Computed values

| Compound | Symmetry | Case | Theory | Remark | Result |
|---|---|---|---|---|---|
| gaseous AlCl2(NHMe2) | - | name: dichloro(dimethylamine)aluminium | ωB97M-V//ωB97X-D3(BJ) | not checked against measurements | adiabatic electron affinity Eea 1.49 eV |
| α-quartz SiO2(0001) with a geminal silanol density of 9.7 × 10^14 OH/cm² | - | etch step (*O)2Si(OH)2 + HF(g) + HF(g) → (*O)2SiF(OH) + HF(g) + H2O(g) (HF replacing OH, with a second HF as the proton's relay), simulation cell with a 1.44 nm² cross-section parallel to the surface | r²SCAN+rVV10 | not checked against measurements | co-adsorption energy of both molecules before reaction (negative if bound) -1.04 eV; ΔEr from isolated reactants to desorbed products -0.12 eV; ΔE_rxn (separated reactants → adsorbed products, before desorption) -1.34 eV; total desorption energy of both gaseous products 1.22 eV |
| SiH2(OH)–OSiH3 + H3PO4 reaction in water (Si–O cleavage, cluster model of hydrogen silsesquioxane) | - | 3 additional explicit water molecules, 1 M etchant, associative mechanism | ωB97M-V/C-PCM//B3LYP-D4 | this method missed its lab check | complexation free energy at 25 °C (reactant complex minus separated reactants) 23.1 kJ/mol; Gibbs free energy of the first transition state (Si-O bond formation) relative to the separated reactants at 25 °C 60.0 kJ/mol; Gibbs free energy of the intermediate (adduct) relative to the separated reactants at 25 °C 55.4 kJ/mol; G_rel of transition state 2 (H transfer and Si–O bond rupture, 25 °C, zero at the isolated reactants) 61.6 kJ/mol; Gibbs energy ΔG of the post-reactive complex relative to the reactants at infinite separation (25 °C) 37.8 kJ/mol |
| one extra H2O molecule (intact or dissociated into two OH groups) in amorphous In-Ga-Zn-O (In:Ga:Zn = 4:1:1) | - | mean over sites beside voids, Fermi level at the conduction band minimum, against water vapour | r2SCAN | a learned potential made the glass; not checked against measurements, and a related check on crystals missed; without dispersion | formation energy (charge 0, as two hydroxyls) -1.40 eV; formation energy (charge 0, as a whole molecule) -0.80 eV |
| an isolated pair of neutral Cr and As atoms | - | lowest electronic state found, positive if the As end is positive | scalar-relativistic r²SCAN | - | dipole moment at R = 1.2 Å 0.53 D; dipole moment at R = 1.3 Å -0.11 D; dipole moment at R = 1.4 Å -0.99 D; dipole moment at R = 1.5 Å -1.72 D; dipole moment at R = 1.6 Å -2.28 D; dipole moment at R = 1.8 Å -3.07 D |
| HF on Ir(111) | - | - | r²SCAN+rVV10//rev-vdW-DF2 | the same calculation in rev-vdW-DF2 missed its lab check | adsorption energy ΔE_ads (exothermic negative) -0.22 eV |
| one aluminum atom on an unsupported, defect-free monolayer of GaS | - | saddle-point geometry for through-sheet diffusion | r²SCAN+rVV10 | - | distance from the sheet's mid-plane 0.23 Å; net Bader charge of Al 1.77 e; Hirshfeld spin moment of Al 0.17 μB; total magnetisation 1 μB; shortest Al-S distance 2.27 Å; shortest Al-Ga distance 2.38 Å |
| In2O3 (Ia-3) doped on In sites at an atomic ratio Lu/(Lu + In) = 6.25% (1.9×10²¹ cm⁻³) | - | periodically repeated neutral dopants, site with 6 O neighbors and point symmetry 2, r2SCAN lattice constants of the pristine host, no SOC | r2SCAN | not checked against measurements; another form is close in energy, and other methods may prefer it | change in VBM energy due to doping, with the host atom cores as reference -0.024 eV; remaining spectral weight at the top of the valence band 94 %; Lu character at the top of the valence band 0.2 %; ΔE_CBM (doped minus undoped, host cores aligned) 0.173 eV; Bloch spectral weight of the CB edge 97 %; Lu contribution to the conduction band minimum 1.9 % |
| amorphous InGaZnO_x (In/Ga/Zn molar ratio 1/1/4) | - | Zn atom (bonded to 4 O at 1.93 to 2.04 Å), quenched, defect-free, sample ID 1 | r²SCAN with semicore states | such values missed their lab check; a learned potential made the glass | zinc-67 quadrupolar coupling C_Q 15.1 MHz |
| gas-phase reaction Si(nPr)Cl3 + HF → Si(nPr)FCl2 + HCl | - | - | transition-state theory on CCSD(T)//PBE0-D3(BJ) | not checked against measurements; the barrier from the reactants' complex may be much higher | log10 of the pseudo-first-order rate coefficient (s⁻¹) at 200 °C under 100 Pa of the co-reactant -11.5; log10 of the pseudo-first-order rate coefficient (s⁻¹) at 300 °C under 100 Pa of the co-reactant -9.1; log10 of the pseudo-first-order rate coefficient (s⁻¹) at 400 °C under 100 Pa of the co-reactant -7.3 |
| β-Si3N4 (0001) surface with NH2 and NH densities of 6.0 and 6.0 nm⁻², respectively | - | reaction N-BCl2* + NH3 + NH3 → N-BCl(NH2)* + NH3·HCl (co-reactant's ligand exchange; following N-H* + BCl3 → N-BCl2* + HCl; the grafted B is bonded to one NH of the surface), cell cross-section 1.50 nm² parallel to the surface | rev-vdW-DF2//r²SCAN+rVV10 | r2SCAN+rVV10 missed its lab check on barriers | transition-state energy relative to the adsorbed state 0.41 eV; apparent activation energy (TS relative to the separated reactants) -0.84 eV; energy barrier of the reverse surface reaction, from adsorbed products 0.56 eV |
| PtCu3 | Pm-3m | - | r2SCAN | not checked against measurements | resistivity–mean free path product, constant-λ approximation 8.81 ×10⁻¹⁶ Ω m² |